With PET-OMat-S (machine-learned potential), we obtain for Sc4AgZn (P4/mmm) a shear modulus (VRH average) of 31.36 GPa, a VRH-averaged elastic modulus E of 80.89 GPa, a single-crystal elastic constant C11 of 93.70 GPa, a single-crystal elastic constant C12 of 43.42 GPa, a single-crystal elastic constant C13 of 53.92 GPa and a single-crystal elastic constant C33 of 86.65 GPa.

With vdW-DF2, we obtain for BaCaAg2As2 (P-3m1) a shear modulus (VRH average) of 20.58 GPa, a VRH-averaged elastic modulus E of 53.09 GPa, a single-crystal elastic constant C11 of 89.68 GPa, a single-crystal elastic constant C12 of 39.93 GPa and a single-crystal elastic constant C13 of 19.74 GPa.

With r2SCAN meta-GGA, we obtain for Ga$_5$N$_2$PAs$_2$ (R3m) a shear modulus (VRH average) of 48.52 GPa, a VRH-averaged elastic modulus E of 124.7 GPa, a single-crystal elastic constant C11 of 154.0 GPa, a single-crystal elastic constant C12 of 71.20 GPa, a single-crystal elastic constant C13 of 52.19 GPa and a single-crystal elastic constant C33 of 215.1 GPa.

With PET-OMat-S (machine-learned potential), we obtain for InAgMg$_2$S$_4$ (I$\bar{4}$2m) a shear modulus (VRH average) of 17.29 GPa, a VRH-averaged elastic modulus E of 46.76 GPa, a single-crystal elastic constant C11 of 67.74 GPa, a single-crystal elastic constant C12 of 47.58 GPa, a single-crystal elastic constant C13 of 45.54 GPa and a single-crystal elastic constant C33 of 63.63 GPa.

Calculations on GeBiTe3 (C2/m) with PET-OMat-S (machine-learned potential) yield a shear modulus (VRH average) of 14.93 GPa, a VRH-averaged elastic modulus E of 38.26 GPa, a ν$_H$ of 0.282, a polycrystalline longitudinal sound velocity of 2.691 km/s, a S-wave velocity of the polycrystalline material of 1.484 km/s and a θ$_D$^el of 154.2 K.

With MACE-MPA-0 (machine-learned potential), we obtain for CrTi$_2$N$_3$ (C2/m) a shear modulus (VRH average) of 123.8 GPa, a VRH-averaged elastic modulus E of 316.8 GPa and a ν$_H$ of 0.280.

Calculations on HgCd$_5$Te$_6$ (P31m) with PET-OMAD-S (machine-learned potential) yield a shear modulus (VRH average) of 12.64 GPa, a VRH-averaged elastic modulus E of 34.33 GPa, a highest Gamma-point phonon wavenumber of the calculated cell of 153.9 cm^-1, a ΔE$_{mix}$ vs. P63mc HgTe and P63mc CdTe of 1.715 meV per atom, a ν$_H$ of 0.358 and a polycrystalline longitudinal sound velocity of 3.044 km/s.

Calculations on MgGaAlSe2STe (P1) with PET-OMat-S (machine-learned potential) yield a shear modulus (VRH average) of 18.26 GPa, a VRH-averaged elastic modulus E of 46.21 GPa, a highest Gamma-point phonon wavenumber of the calculated cell of 395.6 cm^-1, a ΔE$_{mix}$ vs. P1 MgGaAlSe$_3$Te and P1 MgGaAlS$_3$Te of 1.767 meV per atom, a ν$_H$ of 0.265 and a polycrystalline longitudinal sound velocity of 3.860 km/s.